Relaxed structures from a DFT study of Lu on Hf's site next to Si on Hf's site in HfO2 (P21/c)

They can include metastable forms, forms that only their symmetry keeps from distorting, and reference structures, such as a clean host or a free molecule. Many lattices were held, and may come from another functional. Learned potentials proposed many of the starting structures, and made any amorphous part.

A supercell with the defect (46 Hf, 1 Lu, 96 O and 1 Si atoms, net moment 1 μB), relaxed in HSE06:
144
Lattice="-4.2489 10.3633 -5.2169 4.2489 10.3633 5.2169 11.0918 -5.1816 -5.2374" pbc="T T T"
Lu 7.728 5.369 -8.961
O 6.145 6.533 -7.919
O 6.613 3.785 -7.71
O 6.676 9.027 -7.735
O 8.465 0.867 -7.045
O 3.35 6.038 -7.02
O 8.573 6.022 -7.047
O 8.493 11.241 -7.049
Hf 5.079 4.967 -6.753
Hf 5.103 10.141 -6.77
Hf 7.298 2.371 -6.308
Hf 7.333 7.515 -6.339
Hf 2.193 7.617 -6.295
O 3.948 8.62 -6.062
O 9.011 -1.703 -6.027
O 3.907 3.457 -6.017
O 9.015 3.475 -6.034
O 9.033 8.636 -6.042
O -1.121 8.526 -5.819
O 10.82 -3.901 -5.391
O 10.859 1.254 -5.4
O 5.745 11.617 -5.353
O 5.734 1.256 -5.337
O 5.756 6.428 -5.336
O 10.887 6.424 -5.331
O 0.468 6.568 -5.279
O 0.616 11.642 -5.342
O 10.91 11.597 -5.346
O 1.264 9.175 -5.191
O 6.215 3.922 -5.102
O 6.235 9.096 -5.125
O 8.069 6.874 -4.453
O -2.128 12.12 -4.463
O 8.05 1.715 -4.43
O 2.926 6.905 -4.45
O 2.936 12.091 -4.442
O 8.061 12.061 -4.443
Si -0.626 7.608 -4.32
Hf 4.662 7.995 -4.159
Hf 9.761 7.983 -4.151
Hf 9.779 -2.385 -4.14
Hf 4.644 2.816 -4.132
Hf 9.752 2.808 -4.143
Hf -0.455 13.172 -4.148
Hf 4.651 13.169 -4.149
Hf 9.759 13.161 -4.147
Hf 6.873 0.214 -3.699
Hf 11.998 0.213 -3.723
Hf 1.738 5.449 -3.702
Hf 6.869 5.399 -3.704
Hf 12.001 5.408 -3.688
Hf 11.966 10.542 -3.694
Hf 1.75 10.574 -3.744
Hf 6.874 10.57 -3.711
Hf 6.875 15.763 -3.683
O 8.602 -0.869 -3.43
O 3.461 4.337 -3.427
O 8.582 4.302 -3.411
O -0.97 9.044 -3.399
O 3.503 9.504 -3.434
O 8.585 9.469 -3.41
O 3.47 14.672 -3.408
O 8.588 14.67 -3.425
O 0.142 6.726 -2.898
O 10.435 1.333 -2.758
O 5.304 1.323 -2.72
O 5.299 6.524 -2.736
O 10.422 6.52 -2.728
O 0.192 11.711 -2.726
O 5.321 11.698 -2.745
O 10.41 11.666 -2.748
O 5.298 16.884 -2.697
O 5.789 -1.335 -2.538
O 0.656 3.9 -2.506
O 5.769 3.853 -2.504
O 10.892 3.851 -2.497
O 5.795 9.03 -2.508
O 10.904 9.025 -2.509
O 0.682 14.223 -2.492
O 5.775 14.207 -2.505
O 0.854 9.209 -2.328
O 2.496 0.814 -1.764
O 7.63 0.873 -1.826
O 2.439 6.056 -1.825
O 7.621 6.075 -1.83
O 12.733 6.06 -1.821
O 7.62 11.244 -1.825
O 2.542 11.279 -1.834
O 2.495 16.428 -1.825
Hf 4.2 15.341 -1.554
Hf 4.243 -0.259 -1.467
Hf -0.927 4.951 -1.522
Hf 4.208 4.975 -1.546
Hf 9.331 4.967 -1.531
Hf -0.839 10.143 -1.457
Hf 9.33 10.15 -1.534
Hf 4.221 10.165 -1.548
Hf -0.892 15.321 -1.531
Hf 1.344 2.376 -1.079
Hf 6.441 2.372 -1.098
Hf 11.557 2.375 -1.101
Hf 1.325 7.567 -1.084
Hf 6.437 7.563 -1.092
Hf 11.55 7.554 -1.082
Hf 1.343 12.736 -1.096
Hf 6.448 12.742 -1.098
Hf 1.311 17.924 -1.097
O 3.048 3.485 -0.836
O 8.152 3.474 -0.81
O 13.255 3.474 -0.812
O 3.044 8.657 -0.805
O 8.137 8.672 -0.778
O 3.04 13.847 -0.799
O 9.982 6.438 -0.111
O 4.86 6.452 -0.129
O 4.885 11.65 -0.131
O 0.239 3.924 0.112
O 5.355 3.942 0.094
O 10.464 3.925 0.109
O 5.351 9.123 0.111
O 10.46 9.105 0.095
O 0.235 14.27 0.123
O 5.345 14.37 0.088
O 0.228 19.386 0.06
O 0.227 9.098 0.158
O 2.067 6.912 0.787
O 7.182 6.886 0.781
O 12.294 6.903 0.793
O 2.092 12.083 0.8
O 7.186 12.076 0.808
O 2.132 17.218 0.814
Hf 3.789 7.997 1.072
Hf 8.895 7.985 1.08
Hf 3.801 13.182 1.07
Hf 5.996 5.399 1.511
Hf 6.024 10.575 1.542
O 2.628 4.33 1.798
O 2.622 9.496 1.817
O 2.601 14.665 1.814
O 7.692 9.422 1.893
O 4.439 6.526 2.487
O 4.473 11.714 2.48
O 4.936 9.026 2.72
Hf 3.359 10.146 3.697
